| crystal | symmetry | method | result |
|---|---|---|---|
| Ga3YGe | C2/m | DFT (r2SCAN) | volumetric mass density 5.98 g/cm^3; ΔE vs. competing phases 29 meV/atom; energy of cohesion 3.75 eV atom⁻¹; electronic DOS g(E_F) 0.26 per eV per atom |
| Hf2PdO5 | P4/mbm | DFT (r2SCAN) | volumetric mass density 8.54 g/cm^3; ΔE vs. competing phases 315 meV/atom; energy of cohesion 6.56 eV atom⁻¹ |
| ScSb3Te6 | C2/c | r2SCAN+rVV10 | volumetric mass density 5.86 g/cm^3; ΔE vs. competing phases 39 meV/atom; energy of cohesion 3.18 eV atom⁻¹ |
| GaCu | P-3m1 | DFT (r2SCAN) | volumetric mass density 7.94 g/cm^3; energy of cohesion 3.43 eV atom⁻¹; electronic DOS g(E_F) 0.263 per eV per atom |
| B8O3S6 | P321 | r2SCAN+rVV10 | volumetric mass density 2.26 g/cm^3; ΔE vs. competing phases 28 meV/atom; energy of cohesion 5.63 eV atom⁻¹ |
| CoGe7 | P-3m1 | DFT (r2SCAN) | volumetric mass density 5.99 g/cm^3; ΔE vs. competing phases 90 meV/atom; energy of cohesion 3.92 eV atom⁻¹; electronic DOS g(E_F) 0.28 per eV per atom |
| V2NbS | Cmcm | DFT (r2SCAN) | volumetric mass density 6.89 g/cm^3; ΔE vs. competing phases 50 meV/atom; energy of cohesion 5.32 eV atom⁻¹; electronic DOS g(E_F) 0.88 per eV per atom |
| VAsO4 | P21/c | r2SCAN+U | volumetric mass density 4.22 g/cm^3; ΔE vs. competing phases 69 meV/atom |
| WCrN2 | R-3m | DFT (r2SCAN) | volumetric mass density 10.43 g/cm^3; ΔE vs. competing phases 360 meV/atom; energy of cohesion 5.57 eV atom⁻¹; electronic DOS g(E_F) 0.38 per eV per atom |
| CoBiGeO5 | P21/c | r2SCAN+U+rVV10 | volumetric mass density 6.61 g/cm^3; ΔE vs. competing phases 104 meV/atom |
| Ga2SnVO4 | P2/c | r2SCAN+U+rVV10 | volumetric mass density 5.20 g/cm^3; ΔE vs. competing phases 90 meV/atom; electronic DOS g(E_F) 0.05 per eV per atom |
| Cs4PtAu2 | I-42d | DFT (r2SCAN) | volumetric mass density 6.34 g/cm^3; energy of cohesion 2.42 eV atom⁻¹ |